First-principles data

Within r2SCAN meta-GGA, a thin (10-10)-oriented layer of In2Rh (about 13 Å thick, with gallium in place of the outermost indium) is found to have an E_vac − EF of 4.5 eV.

Within HSE06 hybrid DFT, the (10-11) facet of Nb3N2 in R-3c, no. 167 (8.7 Å thick) is found to have an E_vac − EF of 3.2 eV.

Within HSE12s, the (11-20) facet of Zn2Zr3La2 in R3m, no. 160 (12.7 Å thick) is found to have an E_vac − EF of 3.4 eV.

Within DFT (PBEsol), the (100) surface of Mg4RhCu in I422 (12.6 Å film) is found to have an E_vac − EF of 3.5 eV.

A (10-11) film of SrZn2 (about 14 Å thick, with Ba for the outermost Sr) was studied in HISS, where its E_vac − EF equals 2.2 eV.

Within DFT (PBEsol), the (100) surface of Ti4Nb4Zn in I4/mmm (18.7 Å film) is found to have an E_vac − EF of 3.6 eV.

The (001) surface of Ti5Se4 in I4/m (5.1 Å film) was studied in r2SCAN+SOC, where its E_vac − EF equals 3.7 eV.

The (11-20) facet of Au2Nb in P6/mmm, no. 191 (11.6 Å thick) was studied in rev-vdW-DF2, where its E_vac − EF equals 5.4 eV.

The (110) facet of Pb3Au in I-42m, no. 121 (8.5 Å thick) was studied in DFT-LDA, where its E_vac − EF equals 4.0 eV.

The (100) facet of Zn2PdCaGe in Imm2, no. 44 (8.3 Å thick) was studied in r2SCAN meta-GGA, where its E_vac − EF equals 3.5 eV.

Within DFT (PBEsol), the (11-20) facet of Hf6NO in R-3, no. 148 (11.0 Å thick) is found to have an E_vac − EF of 3.4 eV.

Within r2SCAN+rVV10, the (100) surface of V8Mo4Cr in C2/m (8.5 Å film) is found to have an E_vac − EF of 4.0 eV.

Within GAM, the (10-10) facet of PtLa2As2 in P6_3/mmc, no. 194 (7.5 Å thick) is found to have an E_vac − EF of 3.0 eV.

Within r2SCAN meta-GGA, the (101) facet of RhTa2Zr2 in I4/mmm, no. 139 (13.0 Å thick) is found to have an E_vac − EF of 3.1 eV.

The (100) facet of Pd5Fe4 in I4/mmm, no. 139 (8.0 Å thick) was studied in optB88-vdW, where its E_vac − EF equals 4.6 eV.

Within HSE06 hybrid DFT, the (001) facet of Ca8Sr4Ba in C2/m, no. 12 (16.4 Å thick) is found to have an E_vac − EF of 2.5 eV.

The (100) facet of BaAsF in Cmcm, no. 63 (8.9 Å thick) was studied in DFT (PBEsol), where its E_vac − EF equals 2.5 eV.

Within TM, the (11-20) facet of Ag2AuPt in R-3m, no. 166 (7.0 Å thick) is found to have an E_vac − EF of 4.5 eV.

The (100) facet of AlPt7Ge2 in I4/mmm, no. 139 (7.9 Å thick) was studied in DFT-LDA, where its E_vac − EF equals 5.2 eV.

The (110) facet of FeCr4Nb5 in P4/mmm, no. 123 (8.6 Å thick) was studied in r2SCAN+rVV10, where its E_vac − EF equals 4.5 eV.

The (001) facet of SnNiBa in P2_13, no. 198 (3.4 Å thick) was studied in DFT (PBEsol), where its E_vac − EF equals 3.3 eV.

Within BEEF-vdW, a 2D form of SnGeTe3 in P-31m, no. 162 (1-layer) is found to have an E_vac − EF of 5.2 eV.

Within DFT (PBEsol), the (010) facet of Co2CuSrF8 in Cmmm, no. 65 (3.6 Å thick) is found to have an E_vac − EF of 5.2 eV.

Within r2SCAN meta-GGA, the (100) facet of YLaMg in I4mm, no. 107 (9.4 Å thick) is found to have an E_vac − EF of 3.0 eV.

Within HISS+SOC, a thin (100)-oriented layer of Ba2As (about 10 Å thick, with lanthanum in place of the outermost barium) (remark: doubtful: this k-mesh is coarse for a metal) is found to have an E_vac − EF of 2.1 eV.

Within WC, the (100) facet of GaBa2AsP in Pmmn, no. 59 (6.4 Å thick) is found to have an E_vac − EF of 2.7 eV.

The (100) facet of ZnCu2Au in I-4m2, no. 119 (9.4 Å thick) was studied in DFT (PBEsol), where its E_vac − EF equals 4.6 eV.

Within HSE06 hybrid DFT, the (110) facet of Pd5Sc4Ca in P4/mmm, no. 123 (4.7 Å thick) is found to have an E_vac − EF of 3.2 eV.

Within N12, the (001) facet of CrCoP2 in P2_1/m, no. 11 (5.8 Å thick) is found to have an E_vac − EF of 5.1 eV.

Within DFT (PBEsol), the (101) facet of AlHf4P in P4/mcc, no. 124 (6.1 Å thick) is found to have an E_vac − EF of 3.7 eV.

The (100) surface of Pt2Pd8Bi in C2/m (6.9 Å film) was studied in HSE06 hybrid DFT, where its E_vac − EF equals 5.2 eV.

The (100) surface of PrCu2Si2 in I4/mmm (4.0 Å film) was studied in rVV10+U, where its E_vac − EF equals 4.0 eV.